First-principles data

At the RPBE level, a single Ta adatom on Rh(111) with both in-plane lattice constants reduced by 1.5% (remark: the same calculation in r2SCAN+rVV10 missed its lab check on metal adatoms) shows an adsorption energy relative to the free atom (negative = bound) of -7.149 eV.